First-principles data

HfV2O4 in I41/amd
functional: HISS
calculated E_gap: 4.29 eV

hexagonal Ga3Pd2Sc3Si in P-62m, hexagonal
functional: PBEsol
lowest ω_opt(Γ) (< 0 if imaginary): 106.2 cm^-1

hexagonal BeKSb in P-6m2, hexagonal
functional: HSE06
remark: doubtful: it includes the strain energy of another functional's geometry
formation energy per atom: -0.30 eV/atom

monoclinic tellurium disulfide in C2, monoclinic, under biaxial strain of +3.6% in the (100) plane, other dimensions fixed
functional: GW (G₀W₀@r2SCAN)
calculated minimum vertical band gap: 1.971 eV

tetragonal CdMgSe2 in P-4m2, tetragonal, keeping the MgCdS2 lattice
functional: r2SCANh
calculated minimum vertical band gap: 3.066 eV

Mg5Co in P4/mmm
functional: SCAN
density of states within about 0.2 eV of the Fermi energy: 0.411 states/eV per atom

cubic Cu4TiLi in F-43m, cubic
functional: PBEsol
average volume per atom: 12.9 Å³ per atom

Ti2Mo2Rh in I4/mmm
functional: PET-OMat-S (machine-learned potential)
remark: without LO-TO splitting
ω_max(Γ): 309 cm^-1

SrPbCdO2ICl in Cm
functional: MS-B86bl
formation energy per atom: -1.46 eV/atom

B3GaP4 in P3m1
functional: LDA
average volume per atom: 13.1 Å³ per atom

tetragonal CuIrV2 in P4/mmm, tetragonal
functional: SG4
density of states within about 0.2 eV of the Fermi energy: 1.257 states/eV per atom
Fermi velocity averaged over the Fermi surface: 3.216 10⁵ m/s

tetragonal ZnIn2Ba3 in P4/mmm, tetragonal
functional: HISS+SOC
remark: doubtful
density of states within about 0.2 eV of the Fermi energy: 0.659 states/eV per atom